When an In atom (bonded to 5 O; 2.81 Å from the defect) at interstitial H (charge -1; as a hydroxyl; nearest metals Ga at 2.4 Å, In at 2.8 Å, In at 2.8 Å, Ga at 2.9 Å and Zn at 2.9 Å) in a-InGaZnO₄ (low density, 5.53 g/cc) is calculated with LAK on r²SCAN geometries (remark: such values missed their lab check, which had only other elements; a learned potential made the glass; it may ionize in a larger cell; metals trap two of the electrons, and in HSE06 such forms are almost never as stable as charge +1; includes a lasting rearrangement of the glass), the nuclear quadrupole interaction constant C_Q(¹¹⁵In) is -130 MHz.
When an In atom (bonded to 6 O; 3.60 Å from the defect) at interstitial H (charge -1; as a hydroxyl; nearest metals In at 2.6 Å, In at 2.8 Å, In at 2.8 Å, In at 2.9 Å and Ga at 3.0 Å) in amorphous ternary oxide containing indium and gallium in a mole ratio of 3 to 1 is calculated with HSE06 on r²SCAN geometries (remark: such values missed their lab check, which had only other elements; a learned potential made the glass; the structure isn't a minimum in HSE06; it may ionize in a larger cell; metals trap two of the electrons, and in HSE06 such forms are almost never as stable as charge +1; includes a lasting rearrangement of the glass), the nuclear quadrupole interaction constant C_Q(¹¹⁵In) is -195 MHz.
When an In atom (bonded to 6 O at 2.13 to 2.26 Å) in amorphous mixed oxide of indium, gallium and zinc in the atomic proportions 10:1:1 (pristine structure from quench run 1) is calculated with HSE06 on r²SCAN geometries (remark: such values missed their lab check, which had only other elements; a learned potential made the glass), the nuclear quadrupole interaction constant C_Q(¹¹⁵In) is 146 MHz.
We ran LAK on r²SCAN geometries on an In atom (bonded to 5 O; to 6 O without the defect; 2.78 Å from the defect) at interstitial H (charge -1; as H on metal; nearest metals In at 1.8 Å, Zn at 2.0 Å, In at 2.8 Å, In at 2.9 Å and Ga at 2.9 Å) in amorphous mixed oxide of indium, gallium and zinc in the atomic proportions 2:1:1 (remark: such values missed their lab check, which had only other elements; a learned potential made the glass; usually not the lowest form at this charge) and found that its nuclear quadrupole interaction constant C_Q(¹¹⁵In) is 179 MHz.
We ran LAK on r²SCAN geometries on an In atom (bonded to 5 O and 1 H; to 6 O without the defect; 1.98 Å from the defect) at an O vacancy holding one H (charge +1; as H on metal; the missing O was bonded to 2 In, 1 Ga and 1 Zn; nearest metals In at 2.0 Å, In at 2.2 Å, Zn at 2.5 Å, Ga at 2.8 Å and Zn at 3.6 Å) in amorphous In-Ga-Zn oxide (In:Ga:Zn = 5:1:3) (remark: such values missed their lab check, which had only other elements; a learned potential made the glass; the structure isn't a minimum in HSE06) and found that its nuclear quadrupole interaction constant C_Q(¹¹⁵In) is -146 MHz.
When an In atom (bonded to 5 O; 3.41 Å from the defect) at interstitial H (charge -1; as H on metal; nearest metals Ga at 1.7 Å, In at 1.9 Å, Zn at 2.2 Å, Ga at 3.0 Å and In at 3.4 Å) in amorphous mixed oxide of indium, gallium and zinc in the atomic proportions 3:1:2 is calculated with r2SCAN (remark: such values missed their lab check, which had only other elements; a learned potential made the glass; the structure isn't a minimum in HSE06; usually not the lowest form at this charge; the sign means little, as η is near 1), the nuclear quadrupole interaction constant C_Q(¹¹⁵In) is 187 MHz and the quadrupolar asymmetry is 0.96.
When an In atom (with a share of the trapped electrons; neighbours O at 2.14, 2.15, 2.17, 2.18 and 2.27 Å; nearest metal In at 3.12 Å; 2.39 Å from the defect) at an O vacancy (charge 0; the missing O was bonded to 3 In; nearest metals In at 1.9 Å, In at 2.4 Å, In at 3.1 Å, In at 3.7 Å and In at 3.8 Å) in amorphous In2O3 is calculated with HSE06 on r²SCAN geometries (remark: such values missed their lab check, which had only other elements; a learned potential made the glass; the structure isn't a minimum in HSE06; it may ionize in a larger cell; includes a lasting rearrangement of the glass), the nuclear quadrupole interaction constant C_Q(¹¹⁵In) is 191 MHz and the quadrupolar asymmetry is 0.87.
When an In atom (with a share of the trapped electrons; neighbours O at 2.10, 2.19, 2.32, 2.34 and 2.47 Å; nearest metal In at 2.84 Å; 2.22 Å from the defect) at an O vacancy (charge 0; the missing O was bonded to 4 In; nearest metals In at 2.1 Å, In at 2.2 Å, In at 2.6 Å, In at 2.7 Å and Zn at 3.3 Å) in amorphous In-Zn oxide (In:Zn = 5:1) is calculated with LAK on r²SCAN geometries (remark: such values missed their lab check, which had only other elements; a learned potential made the glass; the structure isn't a minimum in HSE06), the nuclear quadrupole interaction constant C_Q(¹¹⁵In) is -267 MHz and the quadrupolar asymmetry is 0.83.